Crystal & Method & d(Si–O) at the transition state for the bond being cleaved [Å] & Magnitude of the TS imaginary frequency with the slab atoms held fixed [cm^-1] & q_ads(TS), net Bader charge [e] & E_ZPE(TS) − E_ZPE(IS) [eV] \\
\hline
the reaction OSiO* → SiO* + O* on Al/Ir-terminated IrAl(110) & rev-vdW-DF2 & 2.85 & 131 & -1.83 & -0.06 \\